- CaInSi (P3m1): r²SCAN mean atomic volume 25.1 Å3/atom
- CrWMo$_{2}$S$_{8}$ (Cmcm): HSE06+D3 largest atomic magnetic moment 1.58 μB, volume magnetization μ$_{0M}$ 0.00 T
- Hf$_{2}$TiNb$_{3}$O$_{9}$N$_{3}$ (P2$_{1}$): HSE06 calculated band gap including spin-orbit coupling 3.56 eV, density 7.41 g/cm³, ΔE vs. competing phases 69 meV atom⁻¹
- BaCaMgWN$_{4}$ (P2$_{1}$/m): r²SCAN calculated smallest valence-to-conduction band separation at the same k-point 2.43 eV
- SnGeSeS (Pmc2$_{1}$), temperature: 900, bands: hse06, carriers: electrons, doping: 19: phonons at Γ and the response to a field (r2SCAN+rVV10) AMSET input static dielectric constant ε$_{0}$ 28.7, ħω_po 22 meV
- RbBaYWO$_{6}$ (F$\bar{4}$3m), temperature: 900, bands: hse06, carriers: electrons, doping: 19: AMSET without the carriers' screening of phonons (r2SCAN's bands fitted to HSE06's, with spin-orbit coupling) electron mobility at 900 K (AMSET) 3 cm²/Vs, electron mobility μ$_{e}$ at 900 K along the second-highest-mobility axis (AMSET) 3 cm²/Vs, Fröhlich scattering fraction for electrons in the impurity-free crystal at 900 K 99 %, inverse electron lifetime due to polar phonons in the impurity-free crystal at 900 K 755.3 per ps, electron mobility at n = 10¹⁹ cm⁻³ and 900 K (AMSET) 3 cm²/Vs, σ (AMSET, n$_{e}$ = 10¹⁹ cm⁻³, T = 900 K) 5 S/cm
- SiB$_{2}$S$_{3}$ (Im$\bar{3}$): a learned potential, quasi-harmonic to first order, on a structure that the potential relaxed and DFT didn't linear thermal expansion coefficient α$_{c}$ at 300 K calculated with a machine learning interatomic potential 1.1 ppm/°C
- Be$_{3}$GePN$_{5}$ (P2$_{1}$), temperature: 300: r²SCAN phonon thermal conductivity κ$_{ph}$ in the direction where it is highest, from the Boltzmann equation with r2SCAN at 300 K 68.19 W/(m K), lattice contribution to the thermal conductivity at 300 K (directional average, single isotope per element, r2SCAN + BTE) 62.12 W/(m K), fractional four-phonon contribution to the inverse lifetime of heat-carrying phonons at 300 K from Boltzmann transport theory at the r2SCAN level 1.3 %, r2SCAN BTE mean free path Λ$_{50}$ at 50% thermal conductivity accumulation at 300 K 251.3 nm, κ$_{lat}$ along the a axis at 300 K from the phonon Boltzmann equation in r2SCAN 57.94 W/(m K), r2SCAN lattice thermal conductivity κ$_{L}$ in the b direction at 300 K from the phonon Boltzmann equation 68.19 W/(m K)